Relaxed structures from a DFT study of these cases:
- an O vacancy with added SH near the interface of amorphous SiO2 on amorphous InGaZnO4
- an O vacancy near the interface of amorphous SiO2 on amorphous InGaZnO4

They can include metastable forms and reference structures, such as a clean host or a free molecule. Learned potentials proposed many of the starting structures, and made any amorphous part.

A periodic cell (Ga20HIn20O149SSi35Zn20, charge +1), relaxed in HSE06:
246
Lattice="11 0 0 0 11 0 0 0 26.3236" pbc="T T T"
O 6.874 4.576 0.029
Si 9.304 10.096 0.089
O 7.614 9.993 0.174
O 9.761 0.567 0.379
O 6.702 1.919 0.411
Zn 0.456 5.825 0.54
O 1.549 7.518 0.51
Zn 8.842 2.16 0.555
O 4.633 3.802 0.56
Ga 6.251 0.178 0.689
O 2.164 2.518 0.696
O 2.134 10.466 0.805
In 5.384 5.83 0.932
O 9.558 6.07 0.982
O 6.659 7.467 1.098
O 9.987 9.074 1.173
In 8.625 7.604 1.859
Ga 0.901 8.747 1.897
Zn 2.985 3.896 1.954
O 9.042 3.297 2.098
In 1.891 1.035 2.168
O 1.057 4.771 2.156
O 5.998 10.8 2.447
O 4.28 5.452 2.676
Zn 4.568 9.411 2.7
Ga 10.674 3.657 2.803
O 2.685 8.491 2.834
O 5.934 2.884 3.145
O 10.947 7.53 3.098
O 0.703 10.277 3.115
O 0.41 2.046 3.244
O 3.084 2.54 3.403
Zn 7.812 2.604 3.369
O 3.482 10.957 3.357
O 8.122 8.564 3.609
Zn 7.432 10.342 3.743
Ga 5.513 4.546 3.788
Zn 0.797 5.942 3.845
Zn 3.618 7.021 3.761
O 6.973 5.655 3.889
In 5.018 1.23 3.978
O 8.517 0.929 4.088
Ga 2.201 9.879 4.141
O 5.093 8.257 4.264
O 10.337 4.588 4.432
In 10.586 0.66 4.559
Zn 6.815 7.44 4.799
In 9.906 8.218 4.764
O 2.366 6.175 4.96
Ga 2.497 2.195 5.131
O 6.233 10.933 5.216
In 8.396 4.998 5.335
O 1.639 0.564 5.373
O 4.711 4.597 5.448
O 7.295 3.233 5.49
O 2.464 9.042 5.707
O 10.063 9.996 5.691
O 4.186 1.854 5.839
O 8.551 6.996 5.816
Zn 5.097 9.379 5.92
O 0.128 7.152 6.143
In 7.904 1.267 6.184
O 10.057 1.913 6.213
O 1.814 3.567 6.197
Zn 10.836 3.71 6.231
Ga 3.091 4.965 6.286
Ga 1.859 7.531 6.53
Ga 5.646 3.564 6.693
O 6.215 8.013 6.949
O 9.454 4.834 7.24
In 1.981 10.517 7.248
O 6.144 1.885 7.42
O 2.915 6.357 7.469
Ga 9.943 6.688 7.497
O 4.206 10.165 7.451
Ga 4.506 0.998 7.582
O 6.581 4.942 7.623
Zn 9.921 9.949 7.61
O 7.903 10.735 7.735
O 3.956 3.893 7.892
Ga 7.448 8.915 7.942
O 2.74 1.275 8.14
Zn 10.397 1.733 8.227
O 9.161 8.236 8.232
Zn 5.678 6.633 8.308
O 1.613 8.674 8.251
O 0.264 0.022 8.404
O 8.529 2.258 8.373
Ga 2.388 3.006 8.503
Ga 7.912 4 8.554
O 0.567 3.296 8.766
O 0.28 6.25 8.828
Ga 7.015 1.174 9.048
O 5.141 0.663 9.442
In 2.244 6.978 9.415
O 4.327 7.642 9.45
Ga 10.753 4.721 9.641
In 4.722 9.638 9.608
O 6.801 8.97 9.669
O 6.577 3.196 9.773
Zn 4.817 4.037 9.8
O 8.907 4.888 9.852
Zn 0.955 9.669 9.992
O 3.116 3.016 10.287
O 6.242 6.062 10.361
O 3.419 5.589 10.643
O 7.665 0.552 10.663
O 2.931 10.189 10.767
In 8.392 9.563 10.887
O 10.35 10.292 10.913
In 3.341 1.164 11.135
Ga 7.924 5.888 11.076
Ga 4.755 6.793 11.185
O 1.425 8.007 11.15
O 0.397 4.906 11.379
In 7.411 2.436 11.548
Zn 2.261 4.256 11.54
O 9.542 2.328 11.607
O 8.99 7.29 11.584
Ga 10.599 0.859 11.888
O 1.295 1.592 12.022
O 5.379 1.963 12.042
O 4.75 8.45 12.074
In 0.191 6.858 12.399
Zn 10.167 3.839 12.631
In 2.721 8.932 12.741
O 7.596 9.423 12.819
S 7.606 4.506 12.853
O 4.546 5.847 13.154
O 3.496 0.886 13.303
O 2.166 6.829 13.443
O 9.937 0.017 13.505
Si 5.045 1.343 13.505
O 2.503 4.155 13.478
Zn 8.506 7.808 13.471
Ga 5.8 9.108 13.517
O 5.989 0.032 13.732
H 5.34 5.68 13.681
O 10.353 8.315 13.718
Zn 7.961 0.121 13.803
O 10.273 5.497 13.773
O 1.345 10.015 13.817
In 1.881 2.086 14.021
Si 3.083 5.603 13.969
O 10.829 2.701 14.181
Si 10.814 9.791 14.197
O 6.73 7.618 14.377
O 8.194 1.944 14.574
O 4.169 9.157 14.553
O 5.162 2.408 14.678
Si 9.631 2.446 15.2
In 6.783 3.394 15.245
Si 9.827 5.412 15.31
O 3.417 5.652 15.543
O 6.316 5.286 15.625
O 8.687 6.528 15.617
O 9.135 3.951 15.719
Si 7.056 6.691 15.684
O 10.334 9.906 15.764
O 2.113 2.074 16.009
Si 4.118 9.709 16.086
O 0.135 5.593 16.205
O 5.463 10.589 16.334
O 10.015 1.453 16.398
O 2.818 10.577 16.445
O 7.985 10.836 16.641
Si 9.611 10.921 16.78
O 6.646 7.47 17.024
Si 2.501 1.021 17.13
O 4.492 3.773 17.066
Si 3.643 5.15 17.063
O 4.21 8.504 17.145
Si 6.554 0.236 17.297
O 6.34 1.892 17.299
O 2.178 4.944 17.727
Si 0.65 5.474 17.718
Si 5.281 7.565 17.893
O 3.831 1.429 18
Si 4.965 2.55 17.988
O 4.52 6.148 17.991
O 1.351 0.883 18.248
O 0.579 6.975 18.322
O 10.054 10.637 18.292
O 10.661 4.483 18.526
O 6.409 10.727 18.816
Si 0.025 0.654 19.112
O 10.154 2.003 19.314
O 5.799 8.183 19.301
O 5.384 3.074 19.448
O 2.606 8.109 19.634
Si 10.394 3.516 19.795
Si 1.164 7.38 19.761
Si 5.86 9.688 19.934
O 4.326 9.973 20.369
O 0.409 0.029 20.533
O 3.152 4.004 20.452
O 0.187 8.395 20.546
O 1.357 6.008 20.576
O 0.698 3.486 20.73
Si 4.725 3.832 20.711
O 9.129 4.046 20.668
O 5.309 5.329 20.892
Si 3.349 8.806 20.9
Si 1.804 4.566 21.117
O 6.734 9.835 21.265
Si 0.657 9.701 21.399
O 4.092 7.63 21.73
O 2.214 9.514 21.798
O 4.966 2.97 22.044
Si 5.052 6.388 22.088
Si 8.829 3.956 22.257
O 6.505 6.965 22.419
O 7.537 3.04 22.524
O 1.952 4.739 22.701
O 8.918 8.045 22.826
O 10.853 9.816 22.767
Si 6.781 10.38 22.805
O 6.099 0.837 22.947
O 8.566 5.418 22.941
Si 6.125 2.434 23.029
O 10.16 3.418 22.986
O 8.363 10.612 23.099
Si 7.889 6.874 23.201
O 4.399 5.565 23.346
Si 9.444 9.467 23.42
O 6.126 9.351 23.833
Si 2.946 5.07 23.911
O 5.794 2.932 24.532
Si 10.56 3.463 24.556
O 2.386 6.349 24.744
O 0.728 2.382 24.81
O 2.98 3.698 24.777
O 7.612 6.9 24.805
O 9.67 9.389 25.004
O 2.963 0.932 25.084
O 10.882 4.953 25.147
O 2.818 9.101 25.061
O 9.121 3.2 25.296
Si 2.237 2.378 25.407
In 6.206 8.449 25.62
In 8.698 5.27 25.662
Si 2.755 7.601 25.709
Si 3.148 10.496 25.864
Si 5.944 3.248 26.108
O 4.306 7.317 26.195
O 4.751 10.331 26.31

A periodic cell (Ga20HIn20O149SSi35Zn20, charge +1), relaxed in HSE06:
246
Lattice="11 0 0 0 11 0 0 0 26.3236" pbc="T T T"
Si 9.325 10.078 0.104
O 7.636 9.968 0.189
O 9.783 0.542 0.432
O 6.732 1.893 0.413
O 1.56 7.488 0.515
Zn 8.854 2.138 0.556
O 4.668 3.752 0.575
Zn 0.446 5.798 0.573
Ga 6.275 0.153 0.706
O 2.176 2.49 0.723
O 2.163 10.444 0.811
In 5.397 5.796 0.906
O 9.54 6.032 0.987
O 6.651 7.45 1.101
O 10.004 9.034 1.172
In 8.617 7.586 1.847
Ga 0.916 8.706 1.906
Zn 2.993 3.868 1.964
In 1.894 0.994 2.183
O 9.055 3.211 2.15
O 1.048 4.721 2.18
O 6.008 10.775 2.464
O 4.295 5.41 2.658
Zn 4.579 9.381 2.716
Ga 10.688 3.592 2.838
O 2.703 8.457 2.842
O 10.967 7.475 3.086
O 0.728 10.245 3.112
O 5.972 2.822 3.18
O 0.449 2.002 3.323
O 3.116 2.527 3.435
Zn 7.835 2.471 3.396
O 3.482 10.93 3.367
O 8.143 8.535 3.623
Zn 3.644 6.983 3.749
Ga 5.514 4.493 3.772
Zn 7.391 10.285 3.799
O 6.976 5.597 3.888
Zn 0.788 5.889 3.876
In 5.007 1.197 4.006
O 8.531 0.829 4.182
Ga 2.211 9.836 4.156
O 5.116 8.218 4.273
O 10.341 4.503 4.473
In 10.604 0.6 4.622
Zn 6.823 7.392 4.81
In 9.925 8.149 4.754
O 2.39 6.125 4.938
Ga 2.503 2.182 5.144
O 6.175 10.896 5.25
In 8.387 4.92 5.304
O 1.685 0.543 5.405
O 4.718 4.554 5.434
O 7.266 3.152 5.583
O 2.571 9.002 5.712
O 10.436 9.842 5.71
O 8.559 6.927 5.79
O 4.196 1.859 5.895
Zn 5.055 9.329 5.968
O 0.154 7.006 6.091
In 7.872 1.202 6.287
O 10.044 1.828 6.29
O 1.821 3.531 6.263
Zn 10.816 3.62 6.291
Ga 3.113 4.953 6.274
Ga 1.861 7.501 6.503
Ga 5.612 3.493 6.697
O 6.21 7.974 6.964
O 9.398 4.763 7.228
In 1.945 10.466 7.252
O 2.985 6.362 7.441
Ga 9.961 6.604 7.467
O 4.208 10.152 7.544
O 8.096 10.549 7.541
Ga 4.435 0.978 7.632
O 6.087 1.807 7.552
Zn 9.969 9.816 7.589
O 6.515 4.883 7.659
O 3.94 3.861 7.878
Ga 7.48 8.856 7.945
O 2.676 1.242 8.206
O 9.167 8.098 8.239
O 1.54 8.604 8.174
Zn 10.301 1.629 8.315
Zn 5.613 6.615 8.277
Ga 2.317 3.014 8.409
O 8.437 2.229 8.454
Ga 7.93 4.023 8.512
O 0.253 10.952 8.454
O 0.49 3.231 8.737
O 0.335 6.139 8.752
Ga 6.788 1.418 9.296
In 2.24 6.965 9.376
O 4.296 7.665 9.445
O 4.969 0.732 9.643
Ga 10.75 4.673 9.643
O 6.809 9.094 9.66
In 4.719 9.647 9.692
Zn 4.746 4.073 9.777
O 8.906 4.931 9.811
O 6.525 3.252 9.9
Zn 0.851 9.633 9.986
O 3.027 3.049 10.232
O 6.275 6.173 10.313
O 3.473 5.575 10.604
O 2.812 10.122 10.734
O 7.556 0.658 10.793
In 3.047 1.13 10.922
O 10.273 10.342 10.916
Ga 7.965 6.039 10.975
In 8.32 9.65 10.986
O 1.385 7.989 11.086
Ga 4.764 6.817 11.163
O 0.424 4.952 11.347
O 9.656 2.438 11.487
Zn 2.275 4.298 11.52
O 9.008 7.431 11.545
In 7.609 2.61 11.64
Ga 10.543 0.89 11.899
O 1.235 1.603 11.998
O 4.74 8.509 12.014
In 0.174 6.92 12.374
Zn 10.274 3.91 12.644
O 5.844 2.519 12.702
In 2.683 8.954 12.707
S 7.874 4.772 12.832
O 3.579 1.137 12.986
O 7.591 9.396 12.96
O 4.593 5.911 13.125
O 2.555 4.211 13.441
O 2.192 6.895 13.411
O 9.863 0.062 13.49
Zn 8.511 7.77 13.514
Ga 5.755 9.12 13.506
O 5.922 0.036 13.59
Si 5.053 1.403 13.591
H 5.28 6.355 13.671
O 10.372 8.383 13.7
O 1.323 10.137 13.727
O 10.487 5.559 13.803
Zn 7.883 0.162 13.934
Si 3.112 5.666 13.936
In 1.889 2.103 13.967
O 10.81 2.695 14.128
Si 10.803 9.869 14.164
O 6.483 7.476 14.291
O 8.153 2.084 14.455
O 4.112 9.196 14.513
In 6.496 3.469 14.689
O 4.989 2.132 15.012
Si 9.577 2.555 15.154
Si 9.853 5.514 15.274
O 8.629 6.625 15.367
O 3.449 5.686 15.51
Si 6.983 6.631 15.607
O 9.217 4.065 15.669
O 6.37 5.178 15.678
O 10.385 10.001 15.743
O 2.067 2.039 15.945
Si 4.103 9.699 16.073
O 9.924 1.541 16.349
O 0.037 5.839 16.28
O 5.479 10.53 16.292
O 2.809 10.569 16.432
O 7.966 10.855 16.494
Si 9.586 -0.001 16.724
Si 3.615 5.153 17.041
O 6.63 7.431 16.954
Si 2.479 1.023 17.098
O 4.414 3.764 17.066
O 4.204 8.477 17.111
Si 6.552 0.212 17.264
O 6.32 1.82 17.385
O 2.125 5 17.662
Si 0.613 5.566 17.743
Si 5.28 7.537 17.858
O 3.785 1.437 17.985
Si 4.953 2.539 17.954
O 4.501 6.136 17.974
O 1.298 0.887 18.189
O 9.972 10.714 18.252
O 0.588 7.033 18.413
O 10.644 4.544 18.539
O 6.505 10.601 18.754
Si 10.986 0.687 19.079
O 10.145 2.05 19.302
O 5.811 8.123 19.274
O 5.357 3.094 19.42
O 2.64 8.124 19.684
Si 10.382 3.558 19.792
Si 1.201 7.401 19.84
Si 5.92 9.629 19.902
O 4.398 9.969 20.348
O 0.383 0.043 20.492
O 3.141 3.995 20.451
O 1.395 6.028 20.649
O 0.228 8.413 20.628
O 0.684 3.511 20.729
Si 4.72 3.845 20.686
O 9.13 4.081 20.692
O 5.274 5.357 20.883
Si 3.392 8.851 20.925
Si 1.809 4.56 21.137
O 6.787 9.775 21.243
Si 0.688 9.761 21.41
O 4.12 7.679 21.783
O 2.26 9.618 21.785
O 4.989 2.993 22.026
Si 5.057 6.402 22.096
Si 8.845 3.963 22.28
O 6.531 6.941 22.421
O 7.555 3.047 22.549
O 1.967 4.678 22.727
O 8.951 8.053 22.836
O 10.883 9.875 22.78
Si 6.804 10.363 22.771
O 6.115 0.823 22.861
Si 6.134 2.418 23.001
O 10.178 3.413 23.001
O 8.593 5.418 22.999
O 8.379 10.615 23.09
Si 7.912 6.888 23.211
O 4.407 5.567 23.352
Si 9.474 9.486 23.418
O 6.147 9.355 23.822
Si 2.961 5.054 23.921
O 5.79 2.859 24.523
Si 10.587 3.45 24.569
O 2.385 6.34 24.733
O 0.756 2.371 24.823
O 3.003 3.698 24.819
O 7.628 6.924 24.816
O 9.696 9.409 25.004
O 2.992 0.923 25.102
O 2.833 9.085 25.067
O 10.902 4.94 25.163
O 9.152 3.181 25.314
Si 2.263 2.367 25.428
In 8.712 5.263 25.63
In 6.207 8.446 25.613
Si 2.761 7.581 25.707
Si 3.172 10.479 25.87
Si 5.962 3.208 26.089
O 4.314 7.29 26.186
O 6.881 4.554 26.296
O 4.779 10.306 26.309

A periodic cell (Ga20In20O150Si35Zn20), relaxed in r2SCAN:
245
Lattice="11 0 0 0 11 0 0 0 26.3236" pbc="T T T"
Si 9.409 10.038 0.124
O 4.739 10.253 0.138
O 7.739 10.059 0.168
O 6.808 1.865 0.401
Zn 8.863 2.048 0.472
O 1.626 7.387 0.498
O 10.008 0.495 0.563
Zn 0.533 5.71 0.554
Ga 6.297 0.132 0.729
O 2.033 2.392 0.694
O 4.677 3.6 0.686
O 1.986 10.297 0.684
O 9.637 5.941 1.034
In 5.483 5.788 1.051
O 6.778 7.442 1.125
O 10.066 8.942 1.121
In 0.953 0.808 1.645
Ga 0.947 8.601 1.9
O 9.166 3.18 1.998
Zn 2.965 3.704 1.974
In 8.732 7.491 1.984
O 1.136 4.71 2.178
O 6.095 10.883 2.494
Zn 4.565 9.509 2.635
O 4.26 5.433 2.679
Ga 10.737 3.637 2.821
O 2.636 8.522 2.811
O 10.922 7.432 3.086
O 0.595 10.228 3.084
O 3.467 0.041 3.221
O 0.484 2.014 3.286
Zn 7.982 2.45 3.258
O 6.198 2.888 3.591
O 3.422 2.9 3.676
Zn 3.645 7.071 3.668
O 8.208 8.627 3.665
O 6.941 5.653 3.83
Ga 5.422 4.538 3.852
Zn 0.814 5.902 3.921
Zn 7.364 10.322 3.919
In 4.965 1.251 3.961
O 5.118 8.296 4.092
Ga 2.203 10.021 4.06
O 8.539 0.902 4.269
O 10.386 4.503 4.463
In 10.623 0.656 4.72
Zn 6.803 7.462 4.757
In 9.983 8.233 4.812
O 2.439 6.205 4.931
Ga 2.524 2.289 5.137
In 8.381 4.957 5.233
O 6.066 10.949 5.246
O 1.737 0.645 5.37
O 4.829 4.7 5.595
O 2.654 9.094 5.606
O 8.598 6.955 5.775
Zn 4.887 9.408 5.847
O 10.79 9.84 5.782
O 4.179 1.883 6.021
O 0.228 6.983 6.093
O 10.064 1.9 6.348
Zn 10.847 3.683 6.34
Ga 3.139 5.046 6.26
In 7.855 1.276 6.38
O 7.202 3.506 6.434
O 1.861 3.615 6.359
Ga 1.931 7.597 6.457
Ga 5.337 3.251 6.726
O 6.104 8.033 6.689
O 8.229 10.376 7.089
O 9.439 4.786 7.248
In 1.893 10.482 7.208
O 3.166 6.494 7.419
Ga 9.988 6.62 7.456
O 6.057 1.561 7.636
Zn 10.02 9.781 7.596
O 4.097 10.057 7.62
Ga 7.444 8.818 7.674
Ga 4.383 0.843 7.779
O 4.017 3.946 7.943
Zn 5.219 6.781 7.938
O 1.549 8.576 8.137
O 9.128 8.108 8.173
O 2.637 1.271 8.286
Ga 7.911 3.981 8.255
O 6.895 5.715 8.342
Zn 10.318 1.631 8.367
Ga 2.321 3.082 8.441
O 8.424 2.114 8.525
O 0.259 10.943 8.485
O 0.468 3.23 8.811
O 0.283 6.131 8.817
O 6.77 9.338 9.345
Ga 6.69 1.397 9.418
In 2.22 6.99 9.419
O 4.416 7.566 9.56
O 6.401 3.261 9.727
Ga 10.665 4.661 9.717
O 4.903 0.679 9.78
In 4.668 9.571 9.823
Zn 4.738 4.284 9.881
O 8.779 4.623 9.966
Ga 7.563 6.138 10.031
Zn 0.835 9.671 10.041
O 3.03 3.116 10.236
O 3.346 5.628 10.625
O 8.655 7.519 10.667
In 8.27 9.781 10.7
In 2.962 1.161 10.844
O 2.706 10.134 10.785
O 10.226 10.459 10.871
O 7.564 0.845 10.968
O 6.18 5.668 11.093
O 1.297 7.994 11.126
In 7.644 3.078 11.403
O 0.433 4.941 11.394
Ga 4.71 6.703 11.473
Zn 2.3 4.306 11.574
O 9.578 2.571 11.759
Ga 10.503 0.962 11.909
O 8.98 6.803 11.93
O 1.184 1.693 12.025
O 4.707 8.6 11.98
In 0.134 6.849 12.462
O 7.523 9.474 12.631
In 2.625 8.925 12.747
O 3.681 1.531 12.807
O 6.156 2.809 12.842
Zn 10.585 3.845 12.775
O 4.358 6.091 13.185
Zn 7.847 0.4 13.271
O 5.889 0.186 13.4
Ga 5.757 9.243 13.427
O 9.838 0.123 13.47
Si 5.155 1.635 13.468
O 2.356 4.3 13.517
Zn 8.432 7.965 13.452
O 1.958 6.973 13.619
O 10.294 8.445 13.641
O 1.292 10.194 13.741
O 10.077 5.45 13.773
In 1.975 2.17 13.984
Si 3.024 5.757 13.989
Si 10.758 9.915 14.14
O 10.872 2.69 14.318
O 6.722 7.863 14.433
O 8.173 1.998 14.515
O 4.124 9.312 14.472
O 4.963 2.16 14.972
In 6.61 3.345 15.075
Si 9.571 2.473 15.234
O 6.396 5.293 15.199
Si 9.719 5.428 15.34
O 3.341 5.696 15.587
O 8.642 6.604 15.633
Si 6.994 6.714 15.563
O 9.047 3.972 15.742
O 10.357 9.995 15.723
O 2.171 2.156 15.966
Si 4.131 9.766 16.04
O 0.071 5.589 16.189
O 5.516 10.582 16.285
O 2.845 10.648 16.433
O 9.916 1.502 16.468
O 7.999 10.77 16.758
Si 9.609 10.937 16.789
O 6.512 7.247 17.002
Si 2.544 1.106 17.094
O 4.593 3.858 17.072
Si 3.579 5.135 17.07
O 4.186 8.52 17.06
Si 6.56 0.229 17.312
O 6.391 1.883 17.329
O 2.12 4.788 17.704
Si 0.617 5.393 17.686
Si 5.18 7.535 17.861
O 3.858 1.504 17.988
Si 5.031 2.588 17.966
O 4.323 6.184 18.063
O 1.369 1.013 18.191
O 0.615 6.879 18.339
O 10.157 10.6 18.266
O 10.613 4.416 18.499
O 6.324 10.732 18.837
Si 0.095 0.644 19.079
O 5.741 8.177 19.252
O 10.154 1.932 19.375
O 5.439 3.086 19.447
O 2.62 8.044 19.664
Si 10.399 3.463 19.787
Si 1.171 7.322 19.775
Si 5.815 9.66 19.934
O 3.205 4.065 20.418
O 4.293 9.933 20.427
O 0.18 8.37 20.511
O 0.594 10.99 20.456
O 0.738 3.457 20.683
Si 4.771 3.839 20.701
O 9.136 4.004 20.664
O 1.337 5.995 20.676
O 5.415 5.311 20.917
Si 3.353 8.729 20.946
Si 1.834 4.533 21.117
O 6.703 9.753 21.276
Si 0.686 9.669 21.358
O 4.128 7.564 21.767
O 2.201 9.388 21.862
O 4.959 2.961 22.042
Si 5.115 6.343 22.128
Si 8.841 3.923 22.251
O 6.545 6.959 22.503
O 7.535 3.028 22.554
O 2.015 4.59 22.713
O 10.818 9.891 22.671
Si 6.75 10.34 22.806
O 6.072 0.805 22.893
O 10.188 3.367 22.948
O 8.622 5.396 22.925
O 8.965 8.044 22.873
Si 6.112 2.402 23.026
O 8.33 10.601 23.102
Si 7.958 6.846 23.241
O 4.463 5.47 23.356
Si 9.463 9.503 23.401
Si 3.005 4.976 23.916
O 6.111 9.355 23.895
O 5.774 2.842 24.55
Si 10.608 3.383 24.514
O 0.777 2.281 24.729
O 2.435 6.276 24.701
O 3.03 3.629 24.838
O 7.718 6.859 24.85
O 9.798 9.523 24.973
O 3.017 0.85 25.12
O 10.935 4.853 25.146
O 2.937 8.994 25.052
O 9.165 3.083 25.245
Si 2.265 2.296 25.406
In 8.746 5.179 25.716
Si 2.838 7.49 25.705
In 6.266 8.373 25.652
Si 3.162 10.395 25.888
Si 5.953 3.167 26.128
O 4.391 7.192 26.185
O 6.867 4.519 26.32
